{"formula": "ZnAlSbTe", "sg": "R3m, no. 160", "case": "V_Zn, Δμ at the growth limit of lowest defect ΔH_f", "xc": "r2SCAN+rVV10 with HSE06 band edges", "remark": "further charges may be stable", "formation energy E_f of the defect with charge -1 for a Fermi level at the top of the valence band [eV]": 1.81, "formation energy E_f of the defect with charge -2 for a Fermi level at the top of the valence band [eV]": 2.60}
{"formula": "InGaZnO4", "sg": "P2/m, no. 10", "case": "F_O–F_O center, ordered alloy structure", "xc": "HSE06", "remark": "shallow levels aren't counted", "most favorable charge state for all E_F from VBM to CBM [e]": 2}